Computed values

Crystal; Symmetry; Case; Method; Remark; Result; experimental value
YInGa₂Al₂N₆; #1; -; GGA-PBEsol; -; "mass per unit volume 5.332 g/cm3; mean nearest-neighbour distance 1.949 Å; cell length a 5.214 Å; b 5.746 Å; c 5.764 Å; Y–neighbour distance averaged over the 4 closest atoms 2.270 Å"; -
Mg₄HfTiO₈; #12; neutral Ti-on-Mg antisite (TiMg) (4-fold site), 28-atom supercell, referenced to the pure elements; GGA-PBEsol; doubtful; energy of formation 0.89 eV; -
AgBiS₂; #166; neutral Bi-on-Ag antisite (BiAg), 28-atom supercell, referenced to the pure elements; GGA-PBE; -; energy of formation 1.14 eV; -
MnFe₂; #164; -; MEAM (force field); -; volume per atom 11.9 Å3/atom; -
Mg₃Se₂S; #36; (010) surface plane, film thickness 3.6 Å; GGA-PBEsol; -; "mean nearest-neighbour distance 2.408 Å; separation of the film's two opposite outermost atomic planes 1.983 Å; shortest nearest-neighbor distance 2.361 Å"; -
TiSnSe4; Imma; -; PET-OMAD-S (machine-learned potential); without LO-TO splitting; ω_max(Γ) 273 1/cm; -
Ge5Si3; R3m; -; r²SCAN; -; "cell length a 3.942 Å; c 38.61 Å"; -
Al₃PAs₂; #21; neutral vacancy on the As sublattice (VAs) (site 2 of 3), 24-atom host supercell; LDA; -; "theoretical largest gap near E_F 0.219 eV; theoretical highest occupied to lowest unoccupied eigenvalue gap 0.000 eV"; -
Au; -; (111) surface plane, film thickness 14.2 Å; LDA (VWN); doubtful: it includes the strain energy of another functional's geometry; surface energy 1.22 J m-2; Au (Fm-3m): mean surface energy 1.4 J/m² (solid-vapor)
CoAuCu₂Sn₄; #156; -; WC; -; electronic density of states near the Fermi level (within about 0.4 eV) 0.440 states/eV per atom; -
WMoTe₄; #187; -; HSE; -; "theoretical largest gap near E_F 1.185 eV; theoretical highest occupied to lowest unoccupied eigenvalue gap 1.185 eV"; -
AgBiPCl; #160; 2D slab, 2-layer stack; r2SCAN+D3(BJ); doubtful; vacuum work function 3.43 eV; -
In₃GaAl₄; #6; -; r²SCAN; -; volume per atom 20.3 Å3/atom; -
TaN; P-62m; (10-10) surface, 16.5 Å film; AM05; doubtful: it includes the strain energy of another functional's geometry; surface energy 3.07 J m-2; -
Ni₂Cu₂Al₃In; #107; -; SevenNet-0 (machine-learned potential); doubtful: it relaxed to a cell whose proportions differ from the given one's by over 8%; volume per atom 13.8 Å3/atom; -
TaNbAsP; Imm2; (010) surface, 5.1 Å film; GGA-PBE; -; electronic density of states near the Fermi level (within about 0.2 eV) 0.994 states/eV per atom; -
AlBN2; -; (11-20) film, about 7 Å thick ({110} on the underlying cubic axes); GGA-PBEsol; -; "cell length a 4.931 Å; b 4.952 Å; mean nearest-neighbour distance 1.593 Å; thickness d from the bottommost to the topmost atom 5.975 Å"; -
Rb₂PdC₂; #164; (112̄0) surface plane, film thickness 10.7 Å; GGA-PBE; -; electron affinity χ 1.28 eV; -
wurtzite GaP; #186; (101̄0) surface plane, film thickness 10.0 Å; HSE06@PBE; -; electron affinity χ 3.55 eV; GaP (cubic, F-43m): electron affinity 3.8 eV
Ni₂MnAl; #123; -; WC; doubtful: it includes the strain energy of another functional's geometry; NiAl–NiMn mixing energy (Pm3̄m endmembers as reference) -34.61 meV/atom; -
MnCoSn₂O₆; #146; -; PET-OMat-S (machine-learned potential); not the ground state; "isotropic shear modulus μ (Hill approximation) 71.32 GPa; modulus of elasticity (Hill average) 185.9 GPa; maximum phonon frequency at Γ (simulation cell) 627.3 1/cm; MnSnO₃–CoSnO₃ mixing energy (R3c endmembers as reference) 2.763 meV/atom; ν (Hill average) 0.303; polycrystalline longitudinal sound velocity 6.387 km/s"; -
wurtzite CdS; #186; (112̄0) surface plane, film thickness 6.2 Å; GGA-PBEsol; -; theoretical energy band gap 2.01 eV; bulk CdS (P63mc): band gap 2.4 eV (bulk)
GeSiO₄; #4; (100) surface plane, film thickness 4.3 Å; HSE06@PBE; -; electron affinity χ 3.47 eV; -
AgAl; #166; (112̄0) surface plane, film thickness 10.4 Å; GGA-PBEsol; -; electronic density of states near the Fermi level (within about 0.2 eV) 0.398 states/eV per atom; -